Q: What does r2SCAN with independent particles and G0W0's gap, where absorption reaches 1 per μm give for Cs2NaInH6 in Fm-3m (gap: G0W0, wavelength: 589, thickness: 500) (remark: by direct transitions alone, 1.73 eV above the indirect gap)?
A: The photon energy at which the absorption coefficient reaches 1 μm⁻¹ is 5.00 eV.

Task: estimate the PBEsol with independent particles and HSE06's gap, where absorption reaches 1 per μm result for trigonal HgPb₂F₆ in P31c (gap: HSE06, wavelength: 589, thickness: 500) (remark: by direct transitions alone, 0.33 eV above the indirect gap).
Answer: photon energy at which the absorption coefficient reaches 1 μm⁻¹ 4.50 eV